Computed values

We ran r2SCAN+rVV10 on initially clean Cu(110) after adsorption of 8.4 I atoms per nm² (surface unit cell of 0.72 nm²) (remark: a rebuilt layer, which a real surface needn't reach; from a provisional projection) and found that its bond-averaged I-Cu ICOHP for added I atoms with Cu coordination number 2 is -1.49 eV and its avg. I-Cu bond order from ICOBI, added I on 2 Cu is 0.25.